First-principles data

LaIrS3 (space group Cmcm, orthorhombic) | DD-r2SCANH with spin-orbit coupling | smallest vertical gap relative to the band gap Eg, both from DD-r2SCANH 0.06 eV
sulvanite-type Cu3TaS4 | DD-r2SCANH with spin-orbit coupling | smallest vertical gap relative to the band gap Eg, both from DD-r2SCANH 0.54 eV
Ag2GaS2Cl (space group Cmc21) | DD-r2SCANH with spin-orbit coupling | smallest vertical gap relative to the band gap Eg, both from DD-r2SCANH 0.00 eV
gamma-KNO3 | DD-r2SCANH | smallest vertical gap relative to the band gap Eg, both from DD-r2SCANH 0.00 eV
BiAsO4 (space group Pmn21) | DD-r2SCANH with spin-orbit coupling | smallest vertical gap relative to the band gap Eg, both from DD-r2SCANH 0.15 eV
BaO (space group R3m, rhombohedral) | DD-r2SCANH with spin-orbit coupling | smallest vertical gap relative to the band gap Eg, both from DD-r2SCANH 0.17 eV
trirutile ZnTa2O6 | DD-r2SCANH with spin-orbit coupling | smallest vertical gap relative to the band gap Eg, both from DD-r2SCANH 0.00 eV
KNaAs2H4 (space group C2/c, monoclinic) | DD-r2SCANH with spin-orbit coupling | smallest vertical gap relative to the band gap Eg, both from DD-r2SCANH 0.02 eV
NaLiBa2F6 (space group Fm-3m, cubic) | DD-r2SCANH with spin-orbit coupling | smallest vertical gap relative to the band gap Eg, both from DD-r2SCANH 0.00 eV
Sc2O3 (space group R-3c, rhombohedral) | DD-r2SCANH | smallest vertical gap relative to the band gap Eg, both from DD-r2SCANH 0.16 eV
Au2S (space group Pbcm, orthorhombic) | DD-r2SCANH with spin-orbit coupling | smallest vertical gap relative to the band gap Eg, both from DD-r2SCANH 0.00 eV
Li3SiO3F (space group Cmc21, orthorhombic) | DD-r2SCANH | smallest vertical gap relative to the band gap Eg, both from DD-r2SCANH 0.19 eV
MgGa2Ge2O8 (space group Cmce) | DD-r2SCANH with spin-orbit coupling | smallest vertical gap relative to the band gap Eg, both from DD-r2SCANH 0.04 eV
CuCoO2 delafossite | DD-r2SCANH with spin-orbit coupling | smallest vertical gap relative to the band gap Eg, both from DD-r2SCANH 0.76 eV
Sn2TeCl2 (space group R-3m, rhombohedral) | DD-r2SCANH with spin-orbit coupling | smallest vertical gap relative to the band gap Eg, both from DD-r2SCANH 0.00 eV
Rb6Na2Sb2S9 (space group P-3m1, trigonal) | DD-r2SCANH with spin-orbit coupling | smallest vertical gap relative to the band gap Eg, both from DD-r2SCANH 0.00 eV